Calculated properties

At the GW (G0W0@HSE06) level, AlSiTe3 (C2/m, monoclinic) (+1% isotropic strain within the (001) plane) shows a calculated band gap of 1.91 eV. At the HSE level, NbIr2 intermetallic (I4_1/amd, tetragonal) shows a calculated band gap of 0.00 eV.